{"formula": "SrCu", "sg": "P63/mmc", "xc": "r²SCAN+rVV10", "B0 [GPa]": 26}
{"formula": "HfSi2O6", "sg": "P42/mnm", "xc": "DFT-r2SCAN", "B0 [GPa]": 270}
{"formula": "AlLu3Ni8", "sg": "P63/mmc", "xc": "DFT-r2SCAN", "B0 [GPa]": 151}
{"formula": "Co4LaTh", "sg": "Pmmm", "xc": "DFT-r2SCAN", "B0 [GPa]": 100}